Computed values

Compound; Symmetry; Case; Method; Result; lab value
NiAs-type AlP; No. 194; Pd dopant on an Al site, 1 out of 24; LDA; density of states within about 0.4 eV of the Fermi level 0.197 states/eV per atom; -
Cu2Sb-type MnAlGe; P4/nmm; Ni substituting for Al, 1 in 8; MACE-MPA-0 (machine-learned potential); substitution energy 0.60 eV; -
monoclinic SbAs3Te6; No. 11; S dopant on a Sb site, 1 out of 4; rVV10; substitution energy 0.96 eV; -
PbO; I4/m; -; HSE06; "calculated widest gap near the Fermi level 2.077 eV; calculated gap between filled and empty levels 2.077 eV"; PbO (α, P4/nmm): band gap = 1.96 eV (direct)
YCuOSe; P4/nmm; Pd substituting for Cu, 1 in 8; r2SCAN; substitution energy 0.55 eV; -
tetragonal Ni2B; No. 140; Al dopant on a B site, 6.25% Al-doped; optB88-vdW; density of states within about 0.4 eV of the Fermi level 0.662 states/eV per atom; -
tetragonal Mo4Nb4O19N; No. 107; -; r2SCAN; "lattice constant a 9.851 Å; lattice constant c 8.193 Å"; -
monoclinic Al6CuNi3Pt2; No. 8; Ga dopant on a Pt site (next to 8 Al, 1 Cu, 4 Ni and 1 Pt), 1 out of 6; r2SCAN+rVV10; substitution energy 2.58 eV; -
LiNbO3-type TiMgO3; No. 161; (11-20) surface, 10.1 Å thick layer; HSE06; calculated band gap 4.55 eV; bulk TiMgO3 (R-3): band gap = 3.7 eV (298 K)
monoclinic W2ZrO8; No. 15; -; HSE06; "onset of strong absorption (10 per μm) 5.010 eV; reflectance at 589 nm 14.07 %; refractive index at 589 nm 2.200; extinction coefficient at 589 nm 0.000; refractive index at 193 nm 2.680; extinction coefficient at 193 nm 1.427"; -
cubic BaSiF6; No. 225; (110) surface, 12.1 Å thick layer; rev-vdW-DF2; ionization energy 7.51 eV; -
orthorhombic NbTi2HfN4; No. 65; S dopant on a N site (next to 2 Hf, 2 Nb and 2 Ti), 1 out of 16; r2SCAN; substitution energy 2.66 eV; -